{"compound": "film of fluorite-type NiSi₂(110) on cubic RbI(110), fit 3", "method": "r²SCAN+rVV10", "remark": "this method failed a lab check: work of separation", "work of separation (WoS) [J m-2]": 0.388}
{"compound": "Fd-3m ZnGa2O4(111) on R3m ZrCl2(0001)", "method": "r²SCAN+rVV10", "work of separation (WoS) [J m-2]": 0.515, "closest atomic contact across the interface [angstrom]": 2.32, "dipole-induced potential shift at the interface [eV]": 0.962}
{"compound": "film of fcc Al(100) on orthorhombic FeP₂(101)", "method": "r²SCAN+rVV10", "remark": "this method failed a lab check: work of separation", "work of separation (WoS) [J m-2]": 2.73}
{"compound": "film of tetragonal FeNi(101) on cubic Mg₂Ge(111)", "method": "r²SCAN+rVV10", "remark": "this method failed a lab check: work of separation", "work of separation (WoS) [J m-2]": 1.92}
{"compound": "film of trigonal Hf₂N₂S(0001) on cuprite Cu₂O(111)", "method": "r²SCAN+rVV10", "work of separation (WoS) [J m-2]": 1.47, "closest atomic contact across the interface [angstrom]": 1.95, "dipole-induced potential shift at the interface [eV]": 0.0692}
{"compound": "Pm-3m MgAu(100) on Fm-3m HfC(100)", "method": "r²SCAN+rVV10", "work of separation (WoS) [J m-2]": 2.74, "closest atomic contact across the interface [angstrom]": 2.19, "contact potential difference Φ(film) − Φ(substrate) [eV]": -0.692}
{"compound": "P4132 Ta3Al2C(110) on Fm-3m Ag(110)", "method": "r²SCAN+rVV10", "work of separation (WoS) [J m-2]": 2.87, "closest atomic contact across the interface [angstrom]": 2.44, "contact potential difference Φ(film) − Φ(substrate) [eV]": -0.0972}
{"compound": "film of trigonal La₂O₃(0001) on orthorhombic Ba₂ZnSb₂(110)", "method": "r²SCAN+rVV10", "work of separation (WoS) [J m-2]": 0.546, "closest atomic contact across the interface [angstrom]": 2.55, "dipole-induced potential shift at the interface [eV]": 0.242}